When Ti2NP (R-3m, #166) is calculated with DFT (PBE), the lowest q = 0 optical phonon frequency ν_opt (minus sign if imaginary) is 198.1 cm⁻¹.